First-principles data

Task: estimate the WC result for MoPt (space group P-6m2, No. 187) (-3% biaxial strain parallel to (0001), zero out-of-plane strain).
Answer: calculated energy band gap 0.00 eV